Simulation summary

Task: estimate the rev-vdW-DF2 result for N(CH3)2* + NH3* → HN(CH3)2* + NH2* on Mo(110).
Answer: N-H distance in the transition state (breaking bond) 1.29 Å, N-H distance in the transition state (forming bond) 1.31 Å, magnitude of the transition state's imaginary frequency (rigid slab) 1205 cm-1, net Bader charge on the adsorbate in the transition state -0.50 e and zero-point correction to the forward barrier -0.11 eV

Task: estimate the r2SCAN with semicore states result for a Ga atom (bonded to 5 O at 1.89 to 2.01 Å) in Ga2O3 (amorphous) (defect-free, quenched sample 1) (remark: such values missed their lab check; a learned potential made the glass).
Answer: quadrupole coupling C_Q of ⁷¹Ga 12.5 MHz

Task: estimate the DFT-PBEsol result for rutile TiO2 ((110) film strained 50% of the way to the lattice of SnO2, space group Ima2, the ideal rutile cell's axes a ≤ b, single domain at 0 K and fixed strain) (remark: the same calculation in r2SCAN+rVV10 missed its lab check; the cell is polar, so this may be a frozen ferroelectric's response; its symmetry isn't settled; undoped rutile TiO2 comes out much too soft).
Answer: mean static permittivity 135, static permittivity normal to the film 58.4, static permittivity along a 136, static permittivity along b 136 and static permittivity along c 133

Task: estimate the RPBE on rescaled r2SCAN geometries result for fluorine trapped by the palladium vacancy in Pd2Si (palladium silicide) (P-62m, No. 189) (the lowest of the inequivalent Pd sites, F next to 1 Si) (remark: not checked against measurements).
Answer: binding energy of interstitial F to the vacancy (positive if they attract, without zero-point energy) 0.88 eV and binding energy of interstitial F to the vacancy (positive if they attract, with zero-point energy from r2SCAN) 0.88 eV

Q: What does rev-vdW-DF2 give for solid Rh2(C3H3N2)2(CO)4 (C3H3N2 has SMILES c1cn[n-]c1) (molecular crystal, space group Pnma, 4 formula units per primitive cell)?
A: The mean Rh-C bond length is 1.851 Å, the mean Rh-N bond length is 2.069 Å, the shortest intermolecular C-C contact is 3.25 Å, the shortest intermolecular O-H contact is 2.48 Å, the shortest intermolecular O-O contact is 2.91 Å and the shortest intermolecular Rh-C contact is 3.87 Å.

Q: What does r2SCAN on r2SCAN+rVV10 geometries give for a surface Ir atom (bonded to 9 Ir, and to Hf of the adsorbate; level with the adsorbate-free surface's top heavy atom) beside intact adsorbed HfCl4 on clean Ir(111) surface (coverage 0.98 per nm²)?
A: The Bader charge of Ir (ground state) is -0.44 e and the Bader charge of Ir (with the core hole, counting its charge) is -0.56 e.

Task: estimate the DFT-PBEsol result for chromium on a lattice site (Cr_Au) in Au (gold) (Fm-3m, No. 225).
Answer: local magnetic moment of the Cr defect atom along the cell's 3.53 μB

Task: estimate the HSE06-D3(BJ)//r2SCAN+rVV10 result for the reaction Mo(CO)5* + H2 → Mo(CO)5(H2) (which leaves the surface) on β-Si3N4(0001) with 6.0 OH and 6.0 NH per nm², carrying the product of Mo(CO)6 → Mo(CO)5* + CO (1.50 nm² cell) (remark: not checked against measurements; the saddle may be that of another motion; the slab has a lower form).
Answer: activation barrier (from the adsorbed state) 0.65 eV and transition-state energy (relative to the separated reactants) 0.55 eV

Task: estimate the DFT (LDA) result for La-doped wurtzite GaN with La on 16.7% of cation sites (stress-free, one quasi-random Ga40La8N48 cell, uniform polarization reversal through the layered hexagonal structure) (remark: not checked against measurements).
Answer: switching barrier 391.9 meV per formula unit, energy of the reversed state relative to the start, with the dopants left in place 9.9 meV per formula unit and spontaneous polarization (half the charge switched along c) 122.1 μC/cm²

Task: estimate the r2SCAN+rVV10 result for an O atom (in CO2; bonded to C) of reacted CO2 (inserted into a surface Si-Si bond) on Si(100)-(2×1) with the dangling bond of every dimer atom saturated by one H (coverage 0.85 per nm²) (remark: other products may be lower).
Answer: bond length O-C 1.20 Å and height above the adsorbate-free surface's top heavy atom 2.7 Å

Q: What does r2SCAN-D4//ωB97X-D3(BJ) give for electron-induced heterolysis of gas-phase Ga(PH3) into the Ga anion and the PH3 cation (remark: not checked against measurements; an atom's spin-orbit lowering may be too small)?
A: The thermochemical threshold energy at 0 K is 9.63 eV.

Q: What does HSE06 + transition-state theory with a kT/h prefactor give for oxygen vacancy (V_O) close to the interface between amorphous HfO2 and amorphous InGaZn4O7 (6.6 Å into the amorphous InGaZn4O7 from interface 2, total charge +1, reaction: H in the O vacancy → the vacancy + H on a nearby anion) (remark: one path at one site in one model; an end point may not be fully relaxed; the products have a lower arrangement; not checked against measurements)?
A: The log10 of the zero-point-corrected reverse rate per second (at 125 °C) is 2.2 and the log10 of the zero-point-corrected reverse rate per second (at 400 °C) is 6.8.

Q: What does LAK on r2SCAN geometries give for an O atom (neighbours Ga at 1.82 Å (which has 3 O), Ga at 1.83 Å (4 O), Zn at 1.96 Å (4 O); 3.1 Å from the defect) at an O vacancy (charge +1; the missing O was bonded to 2 Ga and 1 Zn; nearest metals Ga at 1.9 Å, Ga at 1.9 Å, Ga at 3.5 Å, Ga at 3.6 Å and Zn at 3.6 Å) in amorphous gallium zinc oxide with an atomic Ga:Zn ratio of 1:1 (remark: not checked against measurements; a learned potential made the glass; the structure isn't a minimum in HSE06; this form is never the stable one in HSE06)?
A: The isotropic ¹⁷O hyperfine coupling is -36.0 MHz, the principal ¹⁷O hyperfine value (smallest in size) is -25.2 MHz, the principal ¹⁷O hyperfine value (middle in size) is -25.4 MHz and the principal ¹⁷O hyperfine value (largest in size) is -57.2 MHz.

Task: estimate the PBE0-D3(BJ)//ωB97X-D3(BJ) result for gas-phase negative ion formation via e⁻ + CHF2Cl → CHFCl⁻ + F (remark: not checked against measurements).
Answer: thermochemical threshold energy at 0 K 3.99 eV

Q: What does PBEsol ΔSCF on r2SCAN+rVV10 geometries give for an N atom (in C4H13HfN2O; bonded to 2 C and Hf; one of 2 alike) of the adsorbed product of the step O-Hf(C5H5)(NMe2)2* + H2O → O-Hf(NMe2)2(OH)* + CpH (earlier: HfCp(NMe2)3 binds at O-H and loses NMe2 as HNMe2) on α-cristobalite SiO2(101) with 4.9 single silanols per nm² (coverage 0.61 per nm²) (remark: not checked against measurements; the product may have lower forms)?
A: The core-level N 1s binding-energy shift (relative to N bonded to 2 C and Hf in gaseous HfCp(NMe2)3) is 0.58 eV.

Q: What does HSE06 on r2SCAN+rVV10 geometries give for layered hexagonal (held flat) ZnO with Mg on 66.7% of the cation sites (stress-free, one quasi-random Mg32Zn16O48 cell) (remark: this method missed its lab check)?
A: The calculated band gap (counting any defect levels) is 3.73 eV.